Computed values

crystal, system, theory, remark, result
bare TiN(100), "surface N atom (bonded to 5 Ti, and to Ta of the adsorbate; 0.1 Å above the adsorbate-free surface's top heavy atom) beside intact adsorbed TaF5, coverage 0.86 per nm²", r²SCAN ΔSCF on r²SCAN+rVV10 geometries, "its lab check passed, but had no case like this", "N 1s core-level binding energy (CLBE, Fermi-level reference, aligned to one measured peak) 397.67 eV; ΔEB(N 1s) relative to the substrate line 0.46 eV; initial-state contribution to the substrate-referenced nitrogen 1s binding-energy shift 0.32 eV; final-state component of the N 1s CLS (referenced to the substrate line) 0.14 eV"
"hydroxylated hexagonal La2O3(0001), with 10.0 OH per nm²", "N atom (in C4H13N2OTi; bonded to 2 C and Ti; one of 2 alike) of the adsorbed product of the step O-Ti(NMe2)3* + H2O → O-Ti(NMe2)2(OH)* + HNMe2 (earlier: Ti(NMe2)4 binds at O-H and loses NMe2 as HNMe2), coverage 0.83 per nm²", r²SCAN ΔSCF on r²SCAN+rVV10 geometries, "its lab check passed, but had no case like this; one of several forms of this termination; the surface is metastable, as it has a lower form; the product may have lower forms; a little less sure, as it converged slowly", "N 1s BE (vs. E_vac of the adsorbate-free surface, one-point calibration to experiment) 401.27 eV"
bare In0.5Ga0.5As(110), "N atom (bonded to 2 C and Si, and to In of the surface) of intact adsorbed SiMe2(NMe2)2, coverage 0.69 per nm²", HSE06 ΔSCF on r²SCAN+rVV10 geometries, "its lab check passed, but had no case like this; the alloy is an ordered stand-in", "N 1s BE (vs. E_vac of the adsorbate-free surface, one-point calibration to experiment) 404.06 eV"
"hydroxylated α-cristobalite SiO₂(101) (single silanols, 4.9 OH/nm²)", "N atom (in C2H7Cl2HfN2; bonded to N, 2 C and Hf) of the adsorbed product of the step O-HfCl3* + Me2NNH2 → O-HfCl2(NHNMe2)* + HCl (earlier: HfCl4 binds at O-H and loses Cl as HCl), adsorption density 0.61 nm⁻²", HSE06 ΔSCF on r²SCAN+rVV10 geometries, "its lab check passed, but had no case like this; the product may have lower forms", "N 1s BE (vs. E_vac of the adsorbate-free surface, one-point calibration to experiment) 406.08 eV"